Computed values

r2SCAN gives Mn2As3P5 (P1) (remark: doubtful: the gap is so narrow that the bands may be inverted) a CBM effective mass of 0.94 m_0.

G0W0+BSE gives Al2HF5 (#5) a binding energy of the first direct exciton of 1.806 eV, a lowest bright exciton energy of 9.211 eV and a refractive index at λ = 589 nm from the Bethe–Salpeter equation of 1.425.

PBE0 predicts that CaZn7O8 (#156) ((10-10) in-plane biaxial strain of +0.75%) has a computed energy gap of 3.47 eV.

PBEsol predicts that PtAl (#12) has a D(E) averaged from about 0.2 eV below to about 0.2 eV above E_F of 0.187 states/eV per atom, an average Fermi velocity of 7.705 10⁵ m/s, a polarization-averaged intraband plasma energy of 4.874 eV, a product of resistivity and electron mean free path, averaged over directions of 18.65 10⁻¹⁶ Ω m² and a ΔE (vs. P213 phase) of 68.51 meV per atom.

HSE06 predicts that La5Si2O12 (#12) has a computed energy gap of 0.00 eV.

revPBE0 gives MgZnCd2Te4 (Cm) a bulk modulus of 38 GPa.

HSE06 gives AlMo5 (#65) a computed energy gap of 0.00 eV.

PBEsol gives Na7BiO6 (#146) a bulk modulus of 59 GPa.

r2SCAN gives Ga2N (#141) a mean atomic volume of 12.8 Å³/atom.

r2SCAN predicts that ScBiO3 (#12) has an ε_∞ (isotropic average) of 5.213 and a directionally averaged long-wavelength refractive index of 2.283.

PBEsol gives WRu5 (P-62m) an out-of-plane (c-axis) ρλ product of 9.443 10⁻¹⁶ Ω m², a Poisson's ratio ν_H in the Hill approximation of 0.252, a longitudinal sound speed in the polycrystalline material of 6.647 km s⁻¹, a shear sound speed (polycrystalline) of 3.830 km s⁻¹ and a Θ_D (elastic) of 529.1 K.

HSE06 gives double antiperovskite Li6OSI2 a computed E_g^dir of 4.605 eV.

r2SCAN predicts that FeGa2Te4 (#111) (uniaxial strain ∥ [001]: -2.4%) (remark: not the ground state; without LO-TO splitting) has an ω_max(Γ) of 226 cm-1.

mBEEF predicts that Hf3TiIr4 (#44) (ε_biax = -1.5% in the (100) plane, all other strains zero) has a D(E) averaged from about 0.2 eV below to about 0.2 eV above E_F of 0.603 states/eV per atom, a strain-induced change in total energy of 13.01 meV per atom and a mean in-plane stress (negative in compression) of -8.633 GPa.

SevenNet-l3i5 (machine-learned potential) predicts that Zr2CuSn (#123) has a lowest q = 0 optical phonon frequency ν_opt (minus sign if imaginary) of 58.84 cm-1.

MACE-MPA-0 (machine-learned potential) predicts that Cd3ZnSe3Te (#8) has a VRH shear modulus G of 15.30 GPa, a Young's modulus (Voigt–Reuss–Hill average) of 40.81 GPa, a Poisson's ratio ν_H in the Hill approximation of 0.334, a longitudinal sound speed in the polycrystalline material of 3.401 km s⁻¹, a shear sound speed (polycrystalline) of 1.699 km s⁻¹ and a Θ_D (elastic) of 182.6 K.